{"compound": "tetragonal (P4mm) PbZr₀.₅Ti₀.₅O₃(001) sandwiched between short-circuited Ni(001) electrodes", "system": "16 cation planes thick, ending in (Zr,Ti)O2 below and PbO above, ordered alloy, fcc Ni strained to fit the film, single domain, polarized toward the top interface, planes counted from the interface that the polarization points away from", "method": "r²SCAN+rVV10", "remark": "not checked against measurements", "density of states at the Fermi level in cation plane 13 [per eV per cation]": 0.00054, "density of states at the Fermi level in cation plane 14 [per eV per cation]": 0.0036, "density of states at the Fermi level in cation plane 15 [per eV per cation]": 0.016, "density of states at the Fermi level in cation plane 16 [per eV per cation]": 0.12}
{"compound": "a shorted capacitor of tetragonal (P4mm) PbZr0.5Ti0.5O3 (001) between Ir(001) electrodes", "system": "17 cation planes thick, ending in PbO, ordered alloy, fcc Ir strained to fit the film, abrupt single-domain model, planes counted from the interface that the polarization points away from", "method": "r²SCAN+rVV10", "remark": "not checked against measurements", "density of states at the Fermi level in cation plane 13 [per eV per cation]": 9.5e-05, "density of states at the Fermi level in cation plane 14 [per eV per cation]": 0.00092, "density of states at the Fermi level in cation plane 15 [per eV per cation]": 0.0022, "density of states at the Fermi level in cation plane 16 [per eV per cation]": 0.019, "density of states at the Fermi level in cation plane 17 [per eV per cation]": 0.082}